Cl-covered Ge(111), reaction GeH4(g) + Cl* → GeH3* + HCl(g) (exchange with a surface group; the two bonds swap partners) at a surface Ge atom, 1.25 nm² cell | r2SCAN+rVV10 | ZPE(adsorbed state before reaction) − ZPE(separated reactants): 0.02 eV | ZPE contribution to the overall reaction energy, with reactants and products both at infinite separation: -0.01 eV
gaseous Mg(NCO)2, name: bis(isocyanato)magnesium | binary-encounter-Bethe (BEB) theory on G0W0 levels//ωB97X-D3(BJ) (remark: not checked against measurements) | Maxwellian-averaged ionization rate coefficient at an electron temperature of 2 eV: 1.9e-16 m³/s | Maxwellian-averaged ionization rate coefficient at an electron temperature of 3 eV: 1.8e-15 m³/s | Maxwellian-averaged ionization rate coefficient at an electron temperature of 5 eV: 1.3e-14 m³/s | Maxwellian-averaged ionization rate coefficient at an electron temperature of 10 eV: 7.2e-14 m³/s
H transfer from adsorbed SiH₃CH₃ to the surface, leaving adsorbed SiH₂CH₃, on Si-terminated C54-TiSi₂(111) already bearing 3.7 N(CH₃)₂ per square nanometer, 1.36 nm² cell | rev-vdW-DF2 (remark: this method missed its lab check on clean surfaces' barriers; the barrier may be too high, as the path starts above the reactants' lowest state; the layer rearranges into a higher form than its reference, and a lower one may exist; it binds differently on the clean surface; the clean surface's value is doubtful) | coverage-induced shift of the transition-state energy from its clean-surface value, both relative to the gas phase: 0.83 eV
a-InZnO (In:Zn = 1:5), Zn atom (bonded to 4 O at 1.88 to 2.17 Å) (the lower in coupling of 2 such), defect-free, quenched sample 4 | HSE06 on r2SCAN geometries (remark: such values missed their lab check; a learned potential made the glass) | ⁶⁷Zn quadrupole coupling constant (C_Q): -38.7 MHz
bimolecular gas-phase abstraction step CF₃ + SiH(CH₃)₃ → CHF₃ + Si(CH₃)₃ | ωB97X-D3(BJ) | length of the reacting Si–H bond in the first reactant: 1.49 angstrom | Mayer bond order of the reacting Si-H bond in the first reactant: 0.94 | Hirshfeld charge of Si in the first reactant: 0.36 e
α-In₂Se₃-type monolayer of Ga₂SSe₂ (Se-Ga-S-Ga-Se from the bottom), relaxed from a polar start, fourfold metal below and sixfold above | r2SCAN (remark: not checked against measurements; another form is lower than the polar one) | lattice const.: 3.748 angstrom | vertical centre-to-centre distance between the highest and lowest atoms: 6.09 angstrom | vertical position of the middle anion relative to the mean of the two metal heights (positive up): 0.342 angstrom | out-of-plane 2D polarization (positive upward): -12.07 pC/m | voltage of the top-side vacuum with respect to the bottom-side vacuum: -1.364 V
CH₃CN on Al/Co-terminated CoAl(110) with 14.3 preadsorbed Al atoms/nm², 0.91 nm² cell | rev-vdW-DF2 | adsorption-induced work function shift Δφ: -0.30 eV | ω_max of the adsorbate (harmonic): 3000 cm^-1
amorphous In-Ga-Zn oxide (In:Ga:Zn = 1:3:6), Zn atom (neighbours O at 1.88, 1.88 and 1.90 Å; nearest metal Zn at 2.80 Å; 1.69 Å from the defect) at an O vacancy with one H 4.0 Å away (charge 0; as H on metal; the missing O was bonded to 1 Ga and 3 Zn; the metals nearest to the vacant site are Zn at 1.6 Å, Zn at 1.7 Å, Zn at 1.8 Å, Zn at 3.5 Å and Zn at 3.5 Å) | r2SCAN (remark: a learned potential made the glass; this form is never the stable one in HSE06) | s-orbital spin population in the atom's PAW sphere: -0.003 electrons | p-projected spin density integrated over the atomic PAW sphere: 0.006 electrons | d-orbital spin population in the atom's PAW sphere: 0.015 electrons
(Zn, O)-codoped Al₀.₆₇Sc₀.₃₃N in the layered hexagonal structure (buckling fixed at zero, 8.33% cation and 8.33% anion substitution, respectively), stress-free, one quasi-random Al28Sc16Zn4N44O4 cell | r2SCAN+rVV10 | effective coordination number (ECN) of N: 4.5 | average bond length l_av of N: 2.010 angstrom | effective coordination number (ECN) of O: 4.2 | average bond length l_av of O: 2.075 angstrom
H/Si(001)-(2×1) (fully covered apart from the reacting sites), band of the antisymmetric deformation of GeH3 bonded to Ge (2 modes per cell) at the reacting site after the step Ge2H6(g) → Ge2H5* + H* (at the two atoms of one dimer (bare Si and bare Si)), 2.4 nm² cell | PBEsol (remark: not checked against measurements; the product may have lower forms; rough, from few k-points) | IR intensity per cell summed over both in-plane directions: 47 km/mol
amorphous InGaZnO_x (In/Ga/Zn molar ratio 1/1/2), In atom (bonded to 6 O; 2.71 Å from the defect) at interstitial H (charge -1; as a hydroxyl; nearest metals Zn at 2.4 Å, In at 2.6 Å, In at 2.7 Å, Ga at 2.9 Å and Zn at 2.9 Å) | r2SCAN (remark: such values missed their lab check, which had only other elements; a learned potential made the glass; it may ionize in a larger cell; metals trap two of the electrons, and in HSE06 such forms are almost never as stable as charge +1; includes a lasting rearrangement of the glass; the sign means little, as η is near 1) | quadrupole coupling constant C_Q of ¹¹⁵In: -333 MHz | electric-field-gradient (EFG) asymmetry η: 1
antiferroelectric PbZrO₃, manganese-on-zirconium substitution (MnZr) | r2SCAN | Mn local moment for q = -1 (PAW sphere): 3.71 μB | Mn local moment for q = -2 (PAW sphere): 4.49 μB
(110) ZnF₂, ligand transfer F* + AlCl(CH3)2 → CH3* + AlFCl(CH3), which hands CH3 to a top Zn atom (originally bonded to 5 F; already with 1 CH3 in place of as many F), 1.65 nm² cell | r2SCAN+rVV10 (remark: this method missed its lab check on barriers; a higher saddle may lie on the way; a lower path may exist; other bonds change too; the barrier may be largely the molecule's release from another site; the ligand ends on another atom) | overall barrier including desorption (largest rise from any state to a later one): 2.22 eV
TMS-silylated amorphous SiO₂ with 2.1 O-SiMe3 and 2.1 OH per nm², C atom (in C5H8O2; bonded to H and 2 C) of reacted acetylacetone (enol) (turned into C6H11O2 (with CH3 from the slab, on Si)), coverage 0.69 per nm² | r2SCAN+rVV10 (remark: one small patch, and a learned potential made the glass; the surface is metastable, as it has a lower form; other products may be lower) | bond distance R(C–H): 1.08 angstrom | shortest C-C bond distance: 1.34 angstrom | maximum C–C bond length: 1.51 angstrom | z coordinate relative to the highest non-hydrogen atom of the slab without adsorbate: 1.6 angstrom
β-Ga₂O₃(010) slab with a fluorinated surface holding 11.6 F per nm², ligand transfer F* + AlCl(CH3)2 → CH3* + AlFCl(CH3), which hands CH3 to a top Ga atom (originally bonded to 3 F and 2 O; already with 2 CH3 in place of as many F; already 2.8 Å from its original site), 1.37 nm² cell | r2SCAN+rVV10 (remark: the surface is metastable, as it has a lower form) | ZPE correction to E_ads before reaction: 0.04 eV
elementary step AlH(CH₃)₂* → Al(CH₃)₂* + H* on Al₃Sc(111) (Al/Sc termination, CH₃ precoverage 8.6 nm⁻²), 1.16 nm² cell | optB88-vdW//rev-vdW-DF2 (remark: the same calculation in rev-vdW-DF2 missed its lab check on clean surfaces' barriers) | E_a from the adsorbed reactant: 1.09 eV | reverse activation energy relative to the separately adsorbed products: 1.04 eV | transition-state energy relative to the gas-phase reactant: 0.37 eV